DFT results

DFT-PBEsol predicts that Cu diffusion along the coherent interface of Al(111) with Ti-terminated TiN(111) (lattices matched 1:1 by surface cells, in-plane rotation 0°, TiN lattice strained to fit by -5.6% and -5.6%) (remark: the same calculation in r2SCAN missed its lab check; an idealized interface) has an energy of substitutional Cu relative to the lowest-energy Cu configuration there of 0.00 eV and a substitutional copper–aluminum vacancy pair energy relative to the most stable copper state there of 0.80 eV.